Calculated properties

| crystal | symmetry | system | theory | remark | result |
|---|---|---|---|---|---|
| monoclinic HfO2 | P21/c | interstitial Mo, net spin 1 μB at charge -3 and 0 μB at charge -4 | r²SCAN | one charge is never the lowest (negative U); one charge would lose its carrier to a band; from an extrapolated curve; such values missed their lab check | Franck–Condon relaxation energy in charge state -4 after a vertical transition from charge state -3 0.88 eV; Huang–Rhys factor in charge state -4, starting from the geometry of charge state -3 39 |
| diamond cubic Si | #227 | Nb<sub>Si</sub>, net spin moment: 1 μB for charge 0, 2 μB for charge -1 | DD-r2SCAN | such values missed their lab check | Franck–Condon relaxation energy in charge state 0 after a vertical transition from charge state -1 0.03 eV; Huang–Rhys factor in charge state 0, starting from the geometry of charge state -1 1.2; energy of the effective phonon mode at charge 0, 1D configuration coordinate for the 0/-1 transition 26 meV; Franck–Condon relaxation energy in charge state -1 after a vertical transition from charge state 0 0.03 eV; Huang–Rhys factor in charge state -1, starting from the geometry of charge state 0 1.2; energy of the effective phonon mode at charge -1, 1D configuration coordinate for the 0/-1 transition 27 meV |